Simulation summary

Compound, Space group, System, Method, Remark, Defect relaxation volume in charge state +2 at E_F = E_VBM [Å^3], "Relaxation volume (charge state +2, electron reservoir at the CBM) [Å^3]"
β-Ga2O3, C2/m, "S on O's site next to a vacancy of O, in the lowest form on its migration path", DFT-HSE06, not checked against measurements, 15.6, 30.4